Computed values

At the r2SCAN meta-GGA level, ZrRhZnAl (F-43m, cubic) shows a reflectance (450 nm) of 51 %, a reflectance (550 nm) of 45 %, a reflectance (633 nm) of 49 % and a reflectance (650 nm) of 52 %.
At the r2SCAN meta-GGA level, MgHf2Pd3 (P-3m1, trigonal) shows a nearest neighbours (Hf–Pd) of 2.76 Å and a nearest neighbours (Mg–Pd) of 2.76 Å.
At the r2SCAN+U level, KFeTc2O8 (C2/m, monoclinic) shows a nearest neighbours (Tc–O) of 1.72 Å, a nearest neighbours (Fe–O) of 2.04 Å and a nearest neighbours (K–O) of 2.79 Å.
At the r2SCAN+U+rVV10 level, NiRe2O8 (C2/m, monoclinic) shows a gap slope with pressure of -210 meV/GPa, a theoretical gap slope with log volume of 2.04 eV, a theoretical least direct gap slope with log volume of 2.10 eV, a log moment slope with log volume of 0.00 and a hydrostatic bulk modulus of 9.8 GPa.